SrNa₂GeS₄ (space group I4̄2m), uniaxial strain ∥ [001]: -1.5% / DFT (r2SCAN) / energy difference ΔE with respect to the unstrained lattice: 0.967 meV atom⁻¹ / uniaxial stress (+ tensile, − compressive): -0.794 GPa
Sn₂ReMoSe₈ (space group P3m1) / rev-vdW-DF2 / calculated electronic band gap: 0.0 eV
SnCaO₂ (space group P4mm) / rVV10 (remark: doubtful: the cell is unstable against strain in DFT) / second-order elastic constant C11: 65.59 GPa / second-order elastic constant C12: 73.20 GPa / second-order elastic constant C13: 21.19 GPa / second-order elastic constant C33: 23.39 GPa / second-order elastic constant C44: 3.76 GPa
VZr₃O₈ (space group Pm3̄m) / DFT (LDA) / near-Fermi-level density of states (DOS, window half-width ≈ 0.4 eV): 0.214 states/eV per atom / spin polarization near the Fermi level: 99.45 % / maximum local spin moment: 1.025 μB
PbSi₂CGe₂ (space group Cm), at the lattice parameters of SnSi₂CGe₂ / DFT (PBE) (remark: doubtful) / near-Fermi-level density of states (DOS, window half-width ≈ 0.2 eV): 0.282 states/eV per atom
NaLaS₂ (sodium lanthanum sulfide) (space group R3̄m) / MACE-MPA-0 (machine-learned potential) / min. optical phonon freq. at Γ (imag. as negative): 108.2 cm^-1
KCoF3 (space group P4/mmm), -1% uniaxial strain along [100] / DFT (PBEsol) / magnetic moment: 0.0 μB/atom
CoMgO₂ (space group Pmc2₁), (001) biaxial strain, ε = -0.75% / rigid-ion Morse (force field) / energy difference ΔE with respect to the unstrained lattice: 0.564 meV atom⁻¹ / mean biaxial stress (tension positive): -1.009 GPa
FeTe₂ (iron ditelluride) (space group P6₃/mmc) / DFT (LDA) / magnetic moment: 0.6 μB/atom
InGa4AlN6 (space group Cm), -1% uniaxial strain along [100] / DFT (LDA) / maximum first-shell In–neighbour separation r_max: 2.101 Å / ⟨ε⊥⟩: 0.278 %
Cd3MnS4 (space group Pmm2) / DFT (r2SCAN) / atomic volume: 24 A^3/atom
NbTiCl₆ (space group Fm3̄m), 2 GPa / AM05 / near-Fermi-level density of states (DOS, window half-width ≈ 0.2 eV): 0.594 states/eV per atom